{"compound": "amorphous InGaZnO4", "system": "In atom (bonded to 6 O at 2.11 to 2.41 Å), defect-free, quenched sample 3", "method": "LAK on r2SCAN geometries", "remark": "such values missed their lab check, which had only other elements; a learned potential made the glass; the sign means little, as η is near 1", "¹¹⁵In quadrupolar coupling constant C_Q [MHz]": -222}